First-principles data

When a neutral Ti-on-Si antisite (site 2 of 4) in TiSi4C5 (R3m) (40-atom cell, from the pure elements) is calculated with MACE-MPA-0 (machine-learned potential), the formation enthalpy is 1.36 eV.

We ran PET-MAD-S 1.6 (machine-learned potential) on a neutral Se vacancy (site 1 of 6) in TaNbSSe3 (P3m1) (36-atom cell, from the pure elements) (remark: doubtful: it includes the strain energy of another functional's geometry) and found that its formation enthalpy is 2.92 eV.

When neutral Nb on the Ir site (NbIr) in A15 Nb$_3$Ir (32-atom supercell, Nb-rich conditions) is calculated with DFT-PBEsol (remark: doubtful), the formation enthalpy is 0.20 eV.

When a neutral C-site vacancy (VC) (4-fold site) in hexagonal C2 Nb1 Si1 (P6$_3$mc) (32-site supercell, all Δμ = 0 relative to the elemental phases) is calculated with PET-MAD-S 1.6 (machine-learned potential), the formation enthalpy is 0.60 eV.

We ran DFT-PBE on a neutral Si vacancy (site 3 of 7) in Ta2W2GeSi7 (Cm) (36-atom cell, from the pure elements) (remark: doubtful: it includes the strain energy of another functional's geometry) and found that its formation enthalpy is 2.57 eV.

We ran r2SCAN+D4 on a neutral Te-site vacancy (VTe) (site 5 of 6) in monoclinic Bi1 Sb5 Se3 Te6 (Cm) (45-site supercell, all Δμ = 0 relative to the elemental phases) (remark: doubtful: it includes the strain energy of another functional's geometry) and found that its formation enthalpy is 1.64 eV.

We ran DFT-r2SCAN on a neutral C-site vacancy (VC) (next to 4 Nb and 2 Ti) in tetragonal C2 Nb1 Ti1 (P4/mmm) (32-site supercell, all Δμ = 0 relative to the elemental phases) and found that its formation enthalpy is 0.67 eV.

We ran DFT-PBEsol on a neutral Zr interstitial in zinc-blende ZrC (F-43m) (32-atom cell, C-rich) (remark: doubtful: it includes the strain energy of another functional's geometry) and found that its formation enthalpy is 3.44 eV.

When a neutral Se vacancy (next to 1 Hg and 3 Zn) in Hg2Zn3S2Se3 (Cm) (30-atom cell, from the pure elements) is calculated with MACE-MPA-0 (machine-learned potential), the formation enthalpy is 2.26 eV.

When a neutral Ge-site vacancy (VGe) (site 6 of 7) in orthorhombic ordered Ge$_{0.875}$Si$_{0.125}$ (Pmn2$_1$) (32-atom supercell, Ge-rich conditions) is calculated with DFT-PBEsol (remark: doubtful), the formation enthalpy is 2.11 eV.

When a neutral Zr-site vacancy (VZr) in orthorhombic O2 Zr1 (Pnma) (24-atom supercell, O-rich conditions) is calculated with SevenNet-0 (machine-learned potential), the formation enthalpy is 7.12 eV.

We ran MACE-MPA-0+D3(BJ) (machine-learned potential) on a neutral H interstitial defect ($\mathrm{H_{i}}$) in orthorhombic LaTaO$_4$ (24-site supercell, all Δμ = 0 relative to the elemental phases) and found that its formation enthalpy is 0.72 eV.

When a neutral Ti vacancy in TiTaCN (R3m) (28-atom cell, from the pure elements) is calculated with rev-vdW-DF2 (remark: doubtful: it includes the strain energy of another functional's geometry), the formation enthalpy is 4.16 eV.

We ran DFT-PBEsol on a neutral Be-site vacancy (VBe) in tetragonal Be1 O4 Zn3 (I$\bar{4}$2m) (32-site supercell, all Δμ = 0 relative to the elemental phases) and found that its formation enthalpy is 8.46 eV.

We ran MACE-MPA-0 (machine-learned potential) on a neutral C self-interstitial ($\mathrm{C_{i}}$) in tetragonal C1 N1 Nb1 Zr1 (P4/mmm) (32-site supercell, all Δμ = 0 relative to the elemental phases) and found that its formation enthalpy is 4.28 eV.

When neutral Ta on the Nb site (TaNb) (site 2 of 2) in hexagonal ordered Ta$_{0.25}$Nb$_{0.75}$N (P$\bar{6}$m2) (32-site supercell, all Δμ = 0 relative to the elemental phases) is calculated with DFT-r2SCAN, the formation enthalpy is 0.18 eV.